Calculated properties

Formula & Space group & Case & Functional & Strain energy per atom [meV per atom] & Average in-plane normal stress (+ tensile, − compressive) [GPa] \\
\hline
Ge5Si11 & Pm & -2% isotropic strain within the (010) plane & PET-OMAD-S (machine-learned potential) & 8.511 & -3.331 \\